## SiH3CH3 adsorbed on Si-terminated tetragonal MoSi2(112) precovered with 16.9 Si per nm², 1.24 nm² cell
rev-vdW-DF2 results
remark: the surface itself rearranges; the layer rearranges into a lower form than its reference; the layer has a lower arrangement that the search missed
C-H bond length within the adsorbate: 1.10 Å
C-Si bond length within the adsorbate: 1.88 Å
longest Si-H bond length within the adsorbate: 1.50 Å

## CH4 adsorbed on Si-terminated tetragonal WSi2(112) precovered with 4.8 CH3 per nm², 1.24 nm² cell
rev-vdW-DF2 results
C-H bond length within the adsorbate: 1.10 Å